Relaxed structures from a DFT study of Ga on As's site at the As core of the Lomer edge dislocation in GaAs (F-43m)

They can include metastable forms and reference structures, such as a clean host or a free molecule. Learned potentials proposed many of the starting structures, and made any amorphous part.

The defect in the dipole's cell (As279Ga281), relaxed in r2SCAN:
560
Lattice="19.9079 -20.1493 -2.0116 19.9108 20.1493 1.9971 0 0 16.0337" pbc="T T T"
Ga 19.956 -18.001 -0.011
As 22.049 -16.564 -0.014
As 18.082 -16.502 -0.012
Ga 24.448 -12.284 -0.014
Ga 20.457 -12.247 -0.013
Ga 16.556 -12.143 -0.012
Ga 12.636 -11.98 -0.009
As 26.515 -10.886 -0.012
As 18.54 -10.754 -0.012
As 22.465 -10.812 -0.013
As 10.617 -10.673 -0.006
As 14.643 -10.677 -0.012
Ga 8.623 -6.676 0
Ga 12.6 -6.677 -0.012
Ga 16.504 -6.564 -0.012
Ga 20.37 -6.476 -0.011
Ga 24.377 -6.454 -0.012
Ga 28.533 -6.32 -0.011
Ga 32.521 -6.322 -0.013
As 10.615 -5.367 -0.004
As 6.72 -5.227 0.001
As 14.507 -5.225 -0.01
As 18.355 -5.035 -0.009
As 22.304 -5.024 -0.009
As 26.335 -4.987 -0.011
As 34.716 -4.988 -0.013
Ga 30.526 -4.896 -0.012
Ga 9.39 -1.244 -0.004
Ga 11.824 -1.245 -0.003
Ga 5.549 -0.822 -0.003
Ga 15.671 -0.822 -0.006
Ga 1.541 -0.739 -0.003
Ga 19.689 -0.739 -0.007
Ga 23.727 -0.697 -0.008
Ga 37.327 -0.696 -0.016
Ga 27.797 -0.644 -0.011
Ga 33.258 -0.643 -0.014
Ga 30.528 -3.415 1.909
As 19.557 -19.398 1.993
Ga 18.303 -15.091 1.992
Ga 22.268 -15.142 1.991
As 20.337 -13.669 1.991
As 24.352 -13.742 1.99
As 16.479 -13.517 1.993
Ga 18.546 -9.361 1.992
Ga 22.475 -9.364 1.991
Ga 26.519 -9.4 2.004
Ga 30.526 -9.382 1.995
Ga 10.615 -9.332 1.998
Ga 14.638 -9.333 1.992
As 8.605 -8.017 2.004
As 12.629 -8.017 1.994
As 16.587 -7.932 1.993
As 20.481 -7.901 1.992
As 24.474 -7.93 1.988
As 28.495 -7.89 1.976
Ga 10.605 -4.036 1.999
Ga 6.832 -3.865 2.007
Ga 14.385 -3.864 1.993
Ga 18.162 -3.624 1.995
Ga 22.132 -3.592 1.993
Ga 26.224 -3.516 1.977
Ga 34.83 -3.516 1.974
As 8.783 -2.521 1.998
As 12.435 -2.521 2.004
As 5.113 -2.214 2.001
As 16.11 -2.212 1.999
As 20.044 -2.142 1.998
As 24.05 -2.112 1.996
As 37.001 -2.112 1.988
As 28.199 -2.009 2.009
As 32.854 -2.008 2.004
Ga 8.189 1.909 1.998
Ga 13.031 1.907 2.002
Ga 4.061 2.099 1.999
Ga 17.166 2.096 2.001
Ga 21.185 2.146 1.999
Ga 25.119 2.209 1.996
Ga 35.937 2.211 1.985
Ga 28.798 2.667 1.989
Ga 32.259 2.67 1.987
As 10.614 3.104 2.001
As 6.246 3.464 1.997
As 14.982 3.457 2.005
As 19.091 3.58 2.003
As 23.062 3.644 2.001
As 26.775 3.928 1.995
As 34.282 3.931 1.989
As 30.528 4.273 1.991
Ga 8.609 7.728 2
Ga 12.625 7.727 2.001
Ga 16.692 7.862 2.003
Ga 20.685 7.898 2.002
Ga 24.588 8.004 1.999
Ga 28.509 8.168 1.994
As 10.617 9.247 2
As 14.627 9.261 2.001
As 18.676 9.331 2.002
As 22.602 9.391 2
As 26.502 9.471 1.999
Ga 24.634 13.582 2
Ga 16.768 13.694 1.999
Ga 20.772 13.671 1.999
As 18.838 15.123 1.997
As 22.785 15.111 1.997
Ga 19.953 -18.003 3.998
As 22.047 -16.565 3.995
As 18.082 -16.5 3.999
Ga 24.441 -12.292 3.999
Ga 20.456 -12.247 3.995
Ga 16.555 -12.143 3.997
Ga 12.635 -11.98 3.999
As 26.509 -10.9 4.001
As 18.539 -10.754 3.996
As 22.464 -10.813 3.994
As 10.617 -10.672 4.003
As 14.642 -10.677 3.997
Ga 8.62 -6.675 4.009
Ga 12.603 -6.676 3.997
Ga 16.512 -6.564 3.996
Ga 20.387 -6.477 3.996
Ga 24.402 -6.469 3.991
Ga 28.496 -6.39 3.98
Ga 32.558 -6.39 3.98
As 10.615 -5.367 4.004
As 6.715 -5.227 4.009
As 14.512 -5.226 3.999
As 18.367 -5.036 3.999
As 22.33 -5.026 3.996
As 26.371 -4.977 3.987
As 34.681 -4.978 3.985
As 30.527 -4.847 3.994
Ga 9.39 -1.244 4.005
Ga 11.824 -1.245 4.005
Ga 5.548 -0.823 4.005
Ga 15.673 -0.822 4.003
Ga 1.539 -0.74 4.006
Ga 19.691 -0.74 4.002
Ga 23.729 -0.699 3.998
Ga 37.324 -0.697 3.99
Ga 27.787 -0.624 3.986
Ga 33.268 -0.622 3.981
As 7.745 0.523 4.002
As 13.479 0.52 4.008
As 3.676 0.696 4.003
As 17.552 0.693 4.006
As 21.584 0.749 4.004
As 25.606 0.838 4.008
As 35.449 0.84 3.998
As 29.283 1.332 3.997
As 31.775 1.335 3.995
Ga 10.615 4.638 4.005
Ga 6.412 4.91 4.002
Ga 14.816 4.906 4.008
Ga 18.871 5.003 4.007
Ga 22.841 5.055 4.005
Ga 26.681 5.299 3.999
Ga 34.376 5.301 3.992
Ga 30.528 5.57 3.995
As 8.585 6.212 4.003
As 12.647 6.21 4.004
As 16.787 6.402 4.008
As 20.805 6.474 4.007
As 24.666 6.629 4.003
As 28.519 6.836 3.998
As 32.537 6.837 3.993
Ga 14.624 10.749 4.016
Ga 18.667 10.782 4.006
Ga 22.596 10.785 4.005
Ga 26.504 10.816 4.003
As 16.669 12.216 3.999
As 20.661 12.245 4.003
As 24.554 12.214 4.003
As 12.648 12.259 3.988
Ga 22.974 16.523 4.001
Ga 19.011 16.557 3.999
As 21.095 18.006 3.999
As 19.548 -19.402 6.001
Ga 18.305 -15.088 6
Ga 22.265 -15.145 6.001
As 20.338 -13.668 5.999
As 24.349 -13.747 6.001
As 16.479 -13.517 6.001
Ga 18.548 -9.361 6
Ga 22.475 -9.367 5.999
Ga 26.515 -9.401 6
Ga 10.615 -9.331 6.007
Ga 14.639 -9.332 6
As 8.604 -8.017 6.013
As 12.629 -8.017 6.002
As 16.589 -7.932 6.001
As 20.484 -7.9 6.001
As 24.477 -7.93 5.999
As 28.514 -7.884 5.996
Ga 10.605 -4.037 6.007
Ga 6.83 -3.865 6.015
Ga 14.388 -3.864 6.001
Ga 18.17 -3.626 6.003
Ga 22.146 -3.597 6.001
Ga 26.241 -3.531 5.994
Ga 34.813 -3.53 5.991
Ga 30.528 -3.399 5.996
As 8.782 -2.522 6.006
As 12.436 -2.522 6.012
As 5.108 -2.216 6.008
As 16.115 -2.214 6.007
As 20.056 -2.146 6.005
As 24.069 -2.117 6.002
As 36.982 -2.117 5.994
As 28.226 -2.022 5.994
As 32.827 -2.021 5.99
Ga 8.187 1.907 6.007
Ga 13.032 1.905 6.011
Ga 4.058 2.098 6.008
Ga 17.168 2.095 6.01
Ga 21.188 2.144 6.008
Ga 25.12 2.21 6.01
Ga 35.937 2.213 5.999
Ga 28.797 2.671 5.997
Ga 32.261 2.675 5.995
As 10.614 3.102 6.008
As 6.245 3.462 6.005
As 14.983 3.456 6.013
As 19.093 3.578 6.012
As 23.062 3.645 6.012
As 26.773 3.931 6.005
As 34.283 3.934 5.998
As 30.528 4.276 6.001
Ga 8.607 7.719 6.01
Ga 12.627 7.718 6.011
Ga 16.699 7.854 6.015
Ga 20.686 7.897 6.011
Ga 24.589 8.005 6.008
Ga 28.509 8.169 6.002
As 10.617 9.238 6.004
As 14.632 9.248 6.014
As 18.677 9.33 6.01
As 22.603 9.391 6.009
As 26.503 9.471 6.007
Ga 24.626 13.583 6.008
Ga 16.743 13.68 6.001
Ga 20.754 13.67 6.006
As 18.812 15.121 6.003
As 22.772 15.109 6.005
Ga 19.951 -18.005 8.004
As 22.044 -16.569 8.002
As 18.081 -16.501 8.001
Ga 24.444 -12.289 8.003
Ga 20.456 -12.248 8.004
Ga 16.556 -12.142 8.005
Ga 12.636 -11.979 8.009
As 26.516 -10.892 8.005
As 18.54 -10.753 8.005
As 22.465 -10.813 8.004
As 10.617 -10.672 8.012
As 14.643 -10.676 8.005
Ga 8.62 -6.675 8.017
Ga 12.603 -6.675 8.005
Ga 16.513 -6.563 8.005
Ga 20.389 -6.477 8.006
Ga 24.399 -6.473 8.006
Ga 28.481 -6.394 8.005
Ga 32.573 -6.395 8.005
As 10.615 -5.367 8.012
As 6.714 -5.227 8.018
As 14.513 -5.226 8.007
As 18.369 -5.037 8.008
As 22.333 -5.027 8.007
As 26.37 -4.978 8.006
As 34.683 -4.979 8.004
As 30.527 -4.866 8.005
Ga 9.39 -1.244 8.013
Ga 11.824 -1.246 8.013
Ga 5.544 -0.824 8.013
Ga 15.677 -0.824 8.011
Ga 1.531 -0.743 8.014
Ga 19.698 -0.743 8.01
Ga 23.741 -0.704 8.008
Ga 37.312 -0.703 8
Ga 27.828 -0.64 8.007
Ga 33.228 -0.639 8.002
As 7.743 0.521 8.009
As 13.481 0.518 8.016
As 3.671 0.694 8.011
As 17.557 0.691 8.014
As 21.592 0.746 8.011
As 25.626 0.824 8.01
As 35.429 0.826 7.999
As 29.284 1.338 8.005
As 31.774 1.341 8.004
Ga 10.615 4.632 8.014
Ga 6.41 4.907 8.011
Ga 14.818 4.903 8.016
Ga 18.873 5 8.016
Ga 22.839 5.058 8.013
Ga 26.682 5.301 8.008
Ga 34.375 5.304 8.001
Ga 30.529 5.573 8.004
As 8.585 6.206 8.012
As 12.647 6.205 8.014
As 16.789 6.397 8.018
As 20.804 6.475 8.015
As 24.666 6.63 8.012
As 28.519 6.839 8.007
As 32.537 6.84 8.002
Ga 10.618 10.742 8.01
Ga 14.629 10.748 8.012
Ga 18.668 10.778 8.013
Ga 22.594 10.785 8.013
Ga 26.503 10.816 8.012
As 16.666 12.216 8.01
As 20.657 12.245 8.011
As 24.552 12.214 8.012
As 12.63 12.265 8.007
Ga 22.966 16.522 8.009
Ga 18.996 16.551 8.007
As 21.084 18.003 8.006
As 19.556 -19.4 10.009
Ga 18.302 -15.092 10.008
Ga 22.265 -15.145 10.005
As 20.336 -13.67 10.007
As 24.349 -13.747 10.004
As 16.479 -13.518 10.009
Ga 18.548 -9.361 10.009
Ga 22.475 -9.367 10.009
Ga 26.515 -9.401 10.01
Ga 10.615 -9.331 10.016
Ga 14.639 -9.332 10.009
As 8.604 -8.016 10.021
As 12.629 -8.017 10.011
As 16.589 -7.932 10.01
As 20.484 -7.9 10.011
As 24.477 -7.93 10.012
As 28.514 -7.884 10.014
Ga 10.605 -4.036 10.016
Ga 6.83 -3.865 10.024
Ga 14.388 -3.864 10.009
Ga 18.17 -3.626 10.012
Ga 22.147 -3.597 10.014
Ga 26.241 -3.531 10.019
Ga 34.814 -3.531 10.016
Ga 30.529 -3.398 10.014
As 8.782 -2.522 10.014
As 12.437 -2.522 10.021
As 5.108 -2.216 10.017
As 16.116 -2.214 10.016
As 20.056 -2.146 10.015
As 24.069 -2.117 10.015
As 36.982 -2.116 10.007
As 28.227 -2.021 10.02
As 32.827 -2.021 10.015
Ga 8.187 1.905 10.014
Ga 13.033 1.903 10.018
Ga 4.058 2.097 10.015
Ga 17.169 2.094 10.017
Ga 21.189 2.142 10.015
Ga 25.12 2.21 10.01
Ga 35.936 2.213 9.999
Ga 28.797 2.671 10.014
Ga 32.261 2.674 10.013
As 10.614 3.098 10.017
As 6.244 3.46 10.013
As 14.983 3.454 10.021
As 19.095 3.575 10.019
As 23.062 3.645 10.014
As 26.774 3.931 10.011
As 34.283 3.933 10.004
As 30.528 4.276 10.008
Ga 8.606 7.715 10.016
Ga 12.627 7.715 10.017
Ga 16.697 7.857 10.019
Ga 20.686 7.897 10.019
Ga 24.588 8.005 10.016
Ga 28.509 8.169 10.012
As 10.617 9.236 10.017
As 14.626 9.255 10.017
As 18.676 9.331 10.019
As 22.602 9.391 10.017
As 26.502 9.472 10.016
Ga 24.625 13.583 10.017
Ga 16.745 13.675 10.016
Ga 20.753 13.669 10.016
As 18.81 15.121 10.014
As 22.77 15.109 10.014
Ga 19.955 -18.001 12.014
As 22.048 -16.565 12.011
As 18.082 -16.502 12.012
Ga 24.441 -12.292 12.007
Ga 20.455 -12.248 12.011
Ga 16.555 -12.143 12.013
Ga 12.636 -11.981 12.017
As 26.51 -10.9 12.008
As 18.539 -10.754 12.013
As 22.463 -10.814 12.012
As 10.617 -10.673 12.019
As 14.642 -10.677 12.013
Ga 8.62 -6.675 12.026
Ga 12.603 -6.676 12.014
Ga 16.512 -6.563 12.013
Ga 20.387 -6.477 12.015
Ga 24.402 -6.469 12.02
Ga 28.496 -6.39 12.03
Ga 32.559 -6.391 12.028
As 10.615 -5.367 12.021
As 6.715 -5.227 12.026
As 14.512 -5.225 12.015
As 18.367 -5.036 12.017
As 22.33 -5.026 12.018
As 26.371 -4.977 12.025
As 34.681 -4.978 12.023
As 30.527 -4.848 12.015
Ga 9.39 -1.244 12.021
Ga 11.824 -1.246 12.021
Ga 5.547 -0.823 12.021
Ga 15.673 -0.823 12.019
Ga 1.538 -0.741 12.022
Ga 19.691 -0.741 12.018
Ga 23.73 -0.699 12.02
Ga 37.324 -0.698 12.011
Ga 27.787 -0.624 12.029
Ga 33.27 -0.622 12.023
As 7.744 0.522 12.018
As 13.479 0.519 12.025
As 3.676 0.696 12.019
As 17.552 0.693 12.022
As 21.584 0.749 12.02
As 25.606 0.838 12.011
As 35.449 0.841 12.001
As 29.283 1.332 12.014
As 31.775 1.335 12.013
Ga 10.615 4.632 12.02
Ga 6.41 4.906 12.017
Ga 14.818 4.902 12.023
Ga 18.874 5 12.021
Ga 22.842 5.054 12.021
Ga 26.681 5.298 12.017
Ga 34.376 5.301 12.01
Ga 30.528 5.57 12.014
As 8.584 6.206 12.02
As 12.647 6.205 12.021
As 16.79 6.396 12.022
As 20.806 6.473 12.023
As 24.666 6.629 12.02
As 28.519 6.836 12.015
As 32.537 6.837 12.01
Ga 10.618 10.742 12.023
Ga 14.629 10.747 12.022
Ga 18.668 10.778 12.023
Ga 22.594 10.785 12.022
Ga 26.503 10.816 12.02
As 16.666 12.216 12.023
As 20.657 12.245 12.021
As 24.552 12.214 12.02
As 12.63 12.264 12.025
Ga 22.966 16.522 12.018
Ga 18.996 16.551 12.02
As 21.084 18.003 12.016
As 19.559 -19.397 14.018
Ga 18.304 -15.091 14.017
Ga 22.268 -15.142 14.016
As 20.338 -13.669 14.016
As 24.352 -13.742 14.015
As 16.479 -13.518 14.018
Ga 18.546 -9.361 14.016
Ga 22.475 -9.365 14.016
Ga 26.52 -9.399 14.006
Ga 30.526 -9.383 14.016
Ga 10.615 -9.332 14.023
Ga 14.638 -9.333 14.016
As 8.605 -8.017 14.029
As 12.628 -8.017 14.019
As 16.587 -7.933 14.018
As 20.481 -7.901 14.019
As 24.474 -7.931 14.022
As 28.496 -7.889 14.034
Ga 10.605 -4.036 14.024
Ga 6.832 -3.865 14.032
Ga 14.385 -3.865 14.017
Ga 18.162 -3.624 14.02
Ga 22.131 -3.593 14.022
Ga 26.224 -3.515 14.036
Ga 34.832 -3.516 14.033
As 8.783 -2.521 14.023
As 12.435 -2.521 14.029
As 5.113 -2.214 14.026
As 16.11 -2.212 14.024
As 20.045 -2.143 14.022
As 24.05 -2.112 14.021
As 37.002 -2.113 14.014
As 28.201 -2.01 14.005
As 32.856 -2.007 14
Ga 8.188 1.908 14.023
Ga 13.031 1.905 14.027
Ga 4.06 2.099 14.024
Ga 17.166 2.096 14.026
Ga 21.185 2.146 14.024
Ga 25.119 2.208 14.024
Ga 35.937 2.211 14.014
Ga 28.798 2.667 14.021
Ga 32.259 2.67 14.02
As 10.614 3.102 14.026
As 6.246 3.463 14.022
As 14.982 3.456 14.03
As 19.091 3.579 14.028
As 23.062 3.644 14.025
As 26.774 3.928 14.02
As 34.282 3.931 14.014
As 30.528 4.273 14.018
Ga 8.607 7.718 14.023
Ga 12.627 7.718 14.024
Ga 16.699 7.853 14.023
Ga 20.687 7.896 14.027
Ga 24.588 8.004 14.024
Ga 28.509 8.168 14.019
As 10.617 9.238 14.029
As 14.632 9.247 14.021
As 18.678 9.329 14.027
As 22.603 9.39 14.025
As 26.503 9.471 14.023
Ga 24.626 13.583 14.025
Ga 16.743 13.68 14.03
Ga 20.754 13.67 14.025
As 18.812 15.121 14.025
As 22.772 15.11 14.023
Ga 30.534 -3.417 14.101
As 7.746 0.524 16.027
As 13.478 0.52 16.034
As 3.678 0.697 16.028
As 17.55 0.694 16.031
As 21.581 0.75 16.029
As 25.611 0.83 16.027
As 35.444 0.833 16.017
As 29.282 1.325 16.022
As 31.775 1.327 16.021
Ga 10.615 4.638 16.029
Ga 6.413 4.91 16.027
Ga 14.816 4.906 16.032
Ga 18.87 5.003 16.032
Ga 22.84 5.055 16.03
Ga 26.681 5.298 16.025
Ga 34.376 5.3 16.018
Ga 30.528 5.571 16.021
As 8.585 6.212 16.03
As 12.647 6.21 16.031
As 16.787 6.402 16.033
As 20.804 6.474 16.032
As 24.666 6.628 16.028
As 28.519 6.836 16.024
As 32.537 6.837 16.018
Ga 14.625 10.749 16.018
Ga 18.668 10.781 16.03
Ga 22.596 10.785 16.03
Ga 26.504 10.815 16.028
As 16.669 12.216 16.033
As 20.661 12.244 16.029
As 24.554 12.213 16.029
As 12.649 12.259 16.045
Ga 22.974 16.523 16.026
Ga 19.012 16.556 16.028
As 21.095 18.006 16.023
